Computed values

Mo3Al (Pm-3n), Al vacancy (V_Al) by RPBE (remark: the same calculation in r2SCAN missed its lab check on diffusion in compounds) -> effective formation energy at 300 °C and exact stoichiometry 2.91 eV
electron-induced fragmentation of a free Cu(NH3) molecule into a singly charged copper cation, neutral NH3 and 2 outgoing electrons by CCSD(T)//ωB97X-D3(BJ) (remark: not checked against measurements) -> thermochemical threshold at 0 K 8.32 eV
(101) surface of α-cristobalite SiO2 with a single-silanol density of 4.9 nm⁻², Sn atom (in C6H18N3Sn; bonded to 3 N, and to O of the surface) of the adsorbed product of the step O-H* + Sn(NMe2)4 → O-Sn(NMe2)3* + HNMe2, coverage 0.61 per nm² by r2SCAN+rVV10 (remark: the product may have lower forms) -> smallest bond length d(Sn–N) 2.02 Å, largest bond length d(Sn–N) 2.08 Å, Sn–O bond length to the surface 1.95 Å, vertical offset Δz from the highest non-H atom of the pre-adsorption surface 1.7 Å
gas-phase reaction Ge(NEt2)4 → GeH(NEt2)3 + EtN=CHMe by ωB97M-V//PBE0-D3(BJ) (remark: not checked against measurements) -> reaction enthalpy at 298 K 97.4 kJ mol⁻¹, ΔG_r at 298 K and 1 bar 32 kJ mol⁻¹, ΔG_r at 500 K and 1 bar -13 kJ mol⁻¹, ΔG_r at 700 K and 1 bar -57 kJ mol⁻¹